Simulation summary

We ran RPBE on Σ3 (112)[1-10] symmetric tilt grain-boundary diffusion of the substitutional Ru–vacancy pair, vacancy on Al sites, in CsCl-type RhAl (remark: not checked against measurements; the defect's lowest form includes an antisite, and might come apart; a path might leave an antisite behind; not relaxed in its magnetic state) and found that its migration barrier along [11-1] is 2.71 eV.

We ran DFT-PBEsol on o-ZrO2 (Pca2₁, polar) with 1.56% of O sites vacant and uncompensated (epitaxially constrained to the polar phase's +2% biaxially strained (111) plane, in its own most stable orientation, Zr32O63 cell) (remark: not checked against measurements) and found that its pseudocubic lattice parameter, shortest axis is 5.094 Å, its intermediate pseudocubic lattice constant is 5.095 Å and its long-axis lattice parameter of the pseudocubic cell is 5.299 Å.

We ran DFT-r2SCAN on decohesion at a (001) layer of hafnium atoms substituting for molybdenum in MoSi2 (I4/mmm) (C11b-type structure, Hf coverage 2.44 nm⁻² (1 per 4 in-plane primitive cells), neutral supercell, cut across a 1.33 Å interplanar gap, both faces Si-terminated, Hf on the post-cleavage relaxed surface) and found that its q_Bader(Hf) is 1.42 e, its nearest Hf–Si separation is 2.618 Å and its Hf height above the topmost host atom is -0.86 Å.

When the splitting of Ge(OGeH3)2(OH)-OGeH3 (GeO2 model cluster) at the Ge–O bond by H2O2 (its O–O bond remaining unbroken) under aqueous conditions (3 extra explicit H2O, [etchant] = 1 M, associative pathway) is calculated with ωB97M-V/SMD//B3LYP-D4 (remark: this method missed its lab check), the product complex (PC) electronic energy relative to infinitely separated reactants is -21.0 kJ mol⁻¹.

When a Ga atom (bonded to 4 O; 3.35 Å from the defect) at an O vacancy holding two H (charge 0; as two H on metals; the missing O was bonded to 2 Ga and 1 Zn; nearest metals Ga at 1.8 Å, Zn at 2.0 Å, Zn at 3.0 Å, Zn at 3.1 Å and Ga at 3.2 Å) in Ga-Zn-O in the amorphous phase (Ga:Zn at. ratio 1:1) is calculated with HSE06 on r²SCAN geometries (remark: such values missed their lab check; a learned potential made the glass; includes a lasting rearrangement of the glass), the NQCC C_Q for Ga-71 is -19.0 MHz.

We ran r²SCAN+rVV10 on the reaction O-H* + O-Ti(OMe)3* → (O)2Ti(OMe)2* + MeOH (later ligand exchange; following O-H* + Ti(OMe)4 → O-Ti(OMe)3* + MeOH; the grafted Ti is bonded to one O and one OH of the surface) on hydroxylated anatase TiO2(001) (4.7 terminal OH nm⁻²) (in-plane supercell area 1.28 nm²) (remark: may be largely strain; other bonds change too) and found that its interatomic distance of the newly created Ti-O bond in the reaction product is 1.89 Å.

When near-surface outward diffusion of atomic P in the Si-terminated TaSi2(10-12) slab (θ_P = 1.0 nm⁻², IS: lowest subsurface minimum at depth ≤ 2.15 Å, FS: lowest on-surface minimum) is calculated with r²SCAN+rVV10 on rescaled rev-vdW-DF2 geometries (remark: not checked against measurements; a host atom moved far off its site; metastable, as a structure with a displaced host atom lies over 1 eV lower), the overall ΔE‡ (no ZPE correction) is 0.36 eV.

When a surface In atom (bonded to 5 O, and to N of the adsorbate; 0.9 Å below the adsorbate-free surface's top heavy atom) beside intact adsorbed aniline on bare bixbyite In2O3(111) (coverage 0.56 per nm²) is calculated with r²SCAN ΔSCF on r²SCAN+rVV10 geometries (remark: its calibration, in a metal, may not carry over), the In 3d5/2 BE (vs. E_vac of the adsorbate-free surface, one-point calibration to experiment) is 449.25 eV.

When a tungsten–fluorine defect pair (WHf–FO) in ordered Hf0.5Zr0.5O2 (Pc) (polar orthorhombic phase, Hf and Zr in alternate (001) planes, charge -1, spin 1, on the O site with 2 Hf and 1 Zr at a mean 2.11 Å, about C1 symmetry, nucleus: W with 5 O at 2.05 to 2.25 Å, 1 F at 2.32 Å and 1 Zr at 2.81 Å, part of the defect and with the most spin) is calculated with PBEsol on HSE06 geometries (remark: transition-metal guests' couplings missed their lab check; much of the isotropic part may be the PAW potential's error; the PAW potential made test molecules' isotropic parts too large; the orbital term is left out, and may be large; the isotropic part lacks core polarization), the ¹⁸³W isotropic hyperfine coupling constant is -81.4 MHz.

We ran r²SCAN molecular dynamics on one impact of a neutral 25 eV He atom on rearranged form of amorphous Si3N4 with NH2 and NH (incident along the normal, on a line that passes 1.12 Å from N 4.2 Å below the top and 0.41 Å from Si 5.2 Å below the top, slab at 0 K, depths below the host's highest atom, negative above it) (remark: the pseudopotentials make the closest collision's repulsion too low; one trajectory, not a mean; a learned potential made the glass) and found that its kinetic energy of the substrate at t = 54.3 fs is 4.63 eV and its kinetic energy of the substrate at t = 95 fs is 4.86 eV.

We ran r²SCAN with HSE06 band edges on boron at an interstitial site (B_i) in ordered ZnSe0.25S0.75 (P-43m) (ordered structure, atoms exchanged with the bulk elements) (remark: a lower state may be missing; not checked against measurements) and found that its energy of defect formation with the Fermi level at the gap centre is 3.83 eV and its q minimizing the formation energy E_f(q) at E_F = E_g/2 above the VBM is 1 e.

When bilayer WSSe at the midpoint between AbA/BcB and AbA/CaC stacking (bottom layer S-W-Se, top layer Se-W-S, read upward) (in-plane lattice strained +2% along both axes, site letters run upward, cations lowercase and anions uppercase) is calculated with HSE06-D3(BJ) on r²SCAN+rVV10 geometries (remark: not checked against measurements; sensitive to the layer spacing, which this method didn't relax), the energy relative to AbA BcB stacking is 28.54 meV per unit cell.

When the reaction GeH3* → GeH2* + H* (decomposition of an adsorbed fragment; the group's H moves to a surface Ge atom that is three or more bonds from its site) at the two atoms of one dimer (Ge-GeH3 and Ge-H) on Ge(001)-(2×1), bare except at the reaction site (in-plane supercell area 2.56 nm²) is calculated with RPBE//r²SCAN+rVV10 (remark: not checked against measurements), the energy change of the reaction is 0.71 eV and the energy of reaction to the product, lowest-energy site found is -0.15 eV.

We ran transition-state theory on RPBE with r²SCAN+rVV10's prefactor on a Pd adatom on Mo(211) (remark: the same calculation in r2SCAN+rVV10 missed its lab check on barriers) and found that its per-path rate constant for hopping in the lowest-barrier direction at 25 °C is 1.4e+08 s⁻¹, its per-path rate constant for hopping in the lowest-barrier direction at 100 °C is 9.2e+08 s⁻¹, its per-path rate constant for hopping in the lowest-barrier direction at 250 °C is 7.7e+09 s⁻¹ and its per-path rate constant for hopping in the lowest-barrier direction at 400 °C is 2.5e+10 s⁻¹.

We ran r²SCAN+rVV10 on anatase-type TiO2 with Ti-site co-doping by 1 La and 1 Sb per 16 formula units (most stable arrangement identified, P1 cell fully relaxed at 0 GPa, ideal anatase axis convention with a ≤ b) (remark: not checked against measurements; functionals give different space groups; the cell is polar, so this may be a frozen ferroelectric's response; includes local shifts around the defects) and found that its formal-charge ionic polarization is 7.3 μC cm⁻².

When an ordered monolayer of the alkyne C8H6 (R-C≡CH → RCC* + ½ H2, R = phenyl) on bare Au(111) surface (Γ = 3.92 molecules nm⁻², 2/cell) is calculated with optB88-vdW on rev-vdW-DF2 geometries (remark: not checked against measurements; without the herringbone reconstruction), the energy change per molecule on reaction of the gas with the uncoated surface (negative if energy is released) is -0.24 eV.

We ran DFT-r2SCAN on Zn substituting for Ti at the (131) twin boundary in C54 TiSi2 (substituting on the most open Ti site, one solute atom per 0.73 nm², with a the shortest axis and c the longest) (remark: not checked against measurements) and found that its bulk-to-segregation-site energy difference for the solute, substitutional in bulk TiSi2 as reference (negative = exothermic segregation) is -0.67 eV.

When gaseous CaS (name: calcium monosulfide) is calculated with G0W0@ωB97X-D3(BJ)//ωB97X-D3(BJ), the IE of occupied level 1, numbered from the top with degenerate levels merged is 6.6 eV.

We ran r²SCAN on r²SCAN+rVV10 geometries on a surface Rh atom (bonded to 9 Rh, and to Al of the adsorbate; level with the adsorbate-free surface's top heavy atom) beside the adsorbed product of the step AlMe3 → AlMe2* + Me* on clean Rh(111) surface (areal coverage of 1.01 per square nanometer) (remark: the product may have lower forms) and found that its Rh Bader charge (ground state) is -0.50 e and its final-state partial charge on Rh from Bader analysis, including the charge of the core hole is -0.53 e.

When V_Si near the SiO2/Si(111) interface (site with 4 bonded Si neighbours, 1.9 Å into Si from interface 1) is calculated with DFT-HSE06 (remark: one site in one model; this method missed its lab check), the one third of the trace of the 29Si hyperfine tensor A, atom with the most spin, charge state +1 is -298.2 MHz.

We ran optB88-vdW//rev-vdW-DF2 on the reaction AlH2(Me-amd)* → AlH(Me-amd)* + H* on Al/Cu-terminated θ-CuAl2(101) (Me-amd: N,N'-dimethylacetamidinate) (remark: the same calculation in rev-vdW-DF2 missed its lab check; no saddle, as the path falls straight to the products) and found that its ΔE_max of the proposed path vs. adsorbed reactant is 0.23 eV and its apparent activation energy along the proposed path, relative to the reactant in the gas phase is -1.39 eV.

When ScCp3 adsorbed on Al/Sc-terminated Al3Sc(111) precovered with 15.3 Al per nm² (slab cell with a surface area of 2.03 nm²) is calculated with rev-vdW-DF2 (remark: this method missed its lab check on clean surfaces; the surface itself rearranges), the E_ads (negative if bound) is -1.12 eV and the E_ads − E_ads(clean surface), positive if weaker is 0.36 eV.

We ran HSE06 on r²SCAN geometries on an O atom (bonded to 4 In; 3.71 Å from the defect) at an O vacancy with one H 2.3 Å away (charge -1; as H on metal; the missing O was bonded to 3 In; the metals nearest to the vacant site are In at 1.3 Å, In at 2.0 Å, In at 2.5 Å, In at 3.7 Å and In at 3.8 Å) in In-Ga-O in the amorphous phase (In:Ga at. ratio 3:1) (remark: such values missed their lab check; a learned potential made the glass; the structure isn't a minimum in HSE06; it may ionize in a larger cell; metals trap two of the electrons, and in HSE06 such forms are almost never as stable as charge +1) and found that its C_Q (e²qQ/h) of ¹⁷O is 3.45 MHz.

We ran DFT-r2SCAN on NbAl3 (I4/mmm) (D022 structure, [111] tensile loading, all other stress components relaxed to zero) and found that its tensile stress (true) at 1% extension is 2.67 GPa, its tensile stress (true) at 2.5% extension is 6.33 GPa, its tensile stress (true) at 5% extension is 11.6 GPa, its tensile stress (true) at 7.5% extension is 16.0 GPa, its tensile stress (true) at 10% extension is 19.4 GPa and its tensile stress (true) at 12.5% extension is 21.7 GPa.